monoclinic Ba2SiTe5 (Cm, no. 8); r2SCAN+rVV10; elastic constant C46 1.6 GPa
orthorhombic Al5CuIrSr (Imm2, no. 44); r2SCAN meta-GGA; elastic constant C11 159 GPa; elastic constant C12 56.7 GPa; elastic constant C13 32.0 GPa; elastic constant C22 176 GPa; elastic constant C23 56.4 GPa; elastic constant C33 143 GPa
orthorhombic Na2Ge2S5 (Cmcm, no. 63); r2SCAN meta-GGA; elastic constant C44 5.5 GPa; elastic constant C55 3.3 GPa; elastic constant C66 10.7 GPa
tetragonal ZnPd9V2 (P4/mmm, no. 123); r2SCAN meta-GGA; elastic constant C11 231 GPa; elastic constant C12 159 GPa; elastic constant C13 152 GPa; elastic constant C33 224 GPa; elastic constant C44 97.2 GPa; elastic constant C66 104 GPa
orthorhombic Sc4SiCSb (Cmcm, no. 63); r2SCAN meta-GGA; elastic constant C11 177 GPa; elastic constant C12 39.4 GPa; elastic constant C13 55.4 GPa; elastic constant C22 200 GPa; elastic constant C23 40.2 GPa; elastic constant C33 178 GPa
orthorhombic dichromium carbide (Cr2C) (Pnnm, no. 58); r2SCAN meta-GGA; elastic constant C11 211 GPa; elastic constant C12 98.7 GPa; elastic constant C13 46.0 GPa; elastic constant C22 328 GPa; elastic constant C23 55.2 GPa; elastic constant C33 250 GPa
orthorhombic Rh3MnTi2 (Cmmm, no. 65); r2SCAN meta-GGA; elastic constant C11 267 GPa; elastic constant C12 122 GPa; elastic constant C13 184 GPa; elastic constant C22 275 GPa; elastic constant C23 186 GPa; elastic constant C33 247 GPa
millerite (nickel(II) sulfide) (R3m, no. 160); r2SCAN meta-GGA; elastic constant C11 179 GPa; elastic constant C12 22.9 GPa; elastic constant C13 27.0 GPa; elastic constant C33 186 GPa; elastic constant C44 49.1 GPa; elastic constant C14 -8.5 GPa
tetragonal Pt8Ta (I4/mmm, no. 139); r2SCAN meta-GGA; elastic constant C11 391 GPa; elastic constant C12 192 GPa; elastic constant C13 235 GPa; elastic constant C33 362 GPa; elastic constant C44 114 GPa; elastic constant C66 70.4 GPa
Sr3Pd2Au2Si4 (Immm); r2SCAN meta-GGA; elastic constant C44 39.5 GPa; elastic constant C55 44.0 GPa; elastic constant C66 32.3 GPa
tetragonal ordered Zr0.5Ti0.5In (P4/mmm, no. 123); r2SCAN meta-GGA; elastic constant C11 147 GPa; elastic constant C12 70.6 GPa; elastic constant C13 67.6 GPa; elastic constant C33 161 GPa; elastic constant C44 80.1 GPa; elastic constant C66 66.0 GPa
monoclinic Pt7Rh5 (C2/m, no. 12); r2SCAN meta-GGA; elastic constant C11 338 GPa; elastic constant C12 190 GPa; elastic constant C13 195 GPa; elastic constant C22 338 GPa; elastic constant C23 197 GPa; elastic constant C33 343 GPa
rhombohedral Pt2NiSc4 (R-3m, no. 166); r2SCAN meta-GGA; elastic constant C11 174 GPa; elastic constant C12 88.6 GPa; elastic constant C13 88.6 GPa; elastic constant C33 162 GPa; elastic constant C44 54.9 GPa; elastic constant C14 9.5 GPa
trigonal RhMn2Sr3O9 (P-3m1, no. 164); r2SCAN+U; elastic constant C11 304 GPa; elastic constant C12 90.9 GPa; elastic constant C13 88.0 GPa; elastic constant C33 299 GPa; elastic constant C44 106 GPa; elastic constant C14 0.1 GPa
triclinic MgCrVP2O8F2 (P-1, no. 2); r2SCAN+U; elastic constant C11 215 GPa; elastic constant C12 53.2 GPa; elastic constant C13 70.0 GPa; elastic constant C22 271 GPa; elastic constant C23 59.4 GPa; elastic constant C33 141 GPa
rhombohedral TiCr2CoO6 (R3, no. 146); r2SCAN+U; elastic constant C15 1.5 GPa
YAsS (Pnma); r2SCAN meta-GGA; elastic constant C44 93.4 GPa; elastic constant C55 44.3 GPa; elastic constant C66 44.7 GPa
C14H32N6 (P-1); r2SCAN+rVV10; elastic constant C11 28.2 GPa; elastic constant C12 10.4 GPa; elastic constant C13 9.1 GPa; elastic constant C22 23.2 GPa; elastic constant C23 10.1 GPa; elastic constant C33 27.6 GPa
hexagonal Ir3ScB2 (P6/mmm, no. 191); r2SCAN meta-GGA; elastic constant C11 457 GPa; elastic constant C12 169 GPa; elastic constant C13 174 GPa; elastic constant C33 512 GPa; elastic constant C44 151 GPa
Y3Ga5SnO14 (P321); r2SCAN meta-GGA; elastic constant C11 187 GPa; elastic constant C12 122 GPa; elastic constant C13 106 GPa; elastic constant C33 312 GPa; elastic constant C44 24.3 GPa; elastic constant C14 -5.9 GPa
monoclinic Ta4BSe5 (C2/m, no. 12); r2SCAN meta-GGA; elastic constant C11 123 GPa; elastic constant C12 25.9 GPa; elastic constant C13 24.4 GPa; elastic constant C22 224 GPa; elastic constant C23 55.9 GPa; elastic constant C33 166 GPa
Y6AsP3S2 (C2/m); r2SCAN meta-GGA; elastic constant C46 -9.0 GPa
monoclinic V2ScO6 (Cm, no. 8); r2SCAN+U; elastic constant C44 60.1 GPa; elastic constant C55 48.6 GPa; elastic constant C66 27.1 GPa; elastic constant C15 -35.2 GPa; elastic constant C25 7.4 GPa; elastic constant C35 -41.9 GPa
Sc2CoNi3Si4 (P-4m2); r2SCAN meta-GGA; elastic constant C11 250 GPa; elastic constant C12 78.4 GPa; elastic constant C13 134 GPa; elastic constant C33 241 GPa; elastic constant C44 83.0 GPa; elastic constant C66 71.2 GPa